Computed values

crystal & symmetry & case & functional & work function [eV] & experiment \\
\hline
hexagonal AlB$_{2}$ & P6/mmm & (11$\bar{2}$0) surface, 6.0 Å film & rSCAN & 4.97 & - \\
LaPt2GeSi & - & (010) film, about 11 Å thick ({100} on the underlying tetragonal axes), with Sc for the outermost La & r2SCAN+SOC & 4.56 & - \\
FeB-type HfSi & - & (100) surface, 6.9 Å film & RPBE & 2.29 & - \\
delta′-NbN & - & (10$\bar{1}$0) surface, 5.2 Å film & PBE & 3.55 & NbN (phase not stated): work function = 3.92 eV \\
orthorhombic PdNiGeSi & Pmc2$_{1}$ & (010) surface, 5.9 Å film & PBEsol & 4.33 & - \\
TiSb2 & I4/mcm & (101) surface, 8.7 Å film & r2SCAN+SOC & 4.14 & - \\
Ti2SiGe & - & (010) film, about 7 Å thick (on the ordered crystal's own axes), with Pt for the outermost Ge & PBEsol & 4.07 & - \\
tetragonal BaAl$_{4}$ & I4/mmm & (100) surface, 13.6 Å film & PBEsol & 3.50 & - \\
orthorhombic AgCoGaO$_{3}$ & Pmn2$_{1}$ & (100) surface, 8.0 Å film & PBE & 4.91 & - \\
hexagonal TaP & P$\bar{6}$m2 & (11$\bar{2}$0) surface, 13.1 Å film & PBE & 4.20 & - \\
rhombohedral FePd & R$\bar{3}$m & (11$\bar{2}$0) surface, 6.7 Å film & LDA & 4.48 & - \\
WC-type MoP & - & (11$\bar{2}$0) surface, 8.0 Å film & PBEsol & 4.60 & - \\
MnP & - & slab model of the (100) surface, about 10 Å thick & PBEsol & 4.90 & - \\
hcp Ru & P6$_{3}$/mmc & (10$\bar{1}$0) surface, 11.8 Å film & PW91 & 4.94 & work function = 4.6 eV (single crystal, (10-10) face, recommended from several methods) \\
orthorhombic NiGe & - & (001) surface, 8.8 Å film & PBE & 4.48 & - \\
PtPd3Ni2Si3 & Amm2 & (010) surface, 15.8 Å film & LDA & 4.81 & - \\